formula & symmetry & functional & E_form [eV per atom] & measured \\
\hline
RbDyMgTe3 & Cmcm & r²SCAN+rVV10 & -1.43 & - \\
rubidium iridium fluoride Rb3IrF7 & Cm & r2SCAN & -2.46 & - \\
rhodium fluoride RhF3 & Fd-3m & r2SCAN & -1.78 & RhF3 (R-3c): formation enthalpy -143.6 kcal/mol (298 K) \\
Y2CoNi3 intermetallic & R-3m & r2SCAN & -0.26 & - \\
TiNi4Rh intermetallic & F-43m & r2SCAN & -0.29 & - \\
potassium gadolinium silver sulfide KGd2AgS4 & Cmcm & r2SCAN & -1.83 & - \\
tantalum niobium gold carbide TaNbAuC & R3m & r2SCAN & -0.46 & - \\
Mn3 O13 P3 Zn1 & P21/m & r²SCAN+U & -2.23 & - \\
As1 Bi1 C2 Hf4 & P-6m2 & r2SCAN & -0.89 & - \\
nickel beryllium silicide Ni2BeSi2 & P-3m1 & r2SCAN & -0.47 & - \\
Sc2PdZn intermetallic & P4/mmm & r2SCAN & -0.66 & - \\
Fr2IBr & R-3m & r²SCAN+rVV10 & -1.81 & - \\